DFT results

Cu3Pt2Ag4 [Fmm2, No. 42] was studied in WC (remark: doubtful: it includes the strain energy of another functional's geometry), where its energy of mixing from Pt5Ag4 and Cu5Ag4 in the I4/mmm structure equals -37.75 meV/atom.